PBEsol+SOC gives A-type Gd2O3 ((10-10) biaxial strain, ε = -3.6%) a largest atomic spin magnetic moment of 6.734 μB and a highest atom-resolved orbital moment m_L in absolute value of 0.016 μB.
HSE12s gives rhombohedral Li2MoBr6 in R-3, no. 148 a largest atomic spin magnetic moment of 1.691 μB.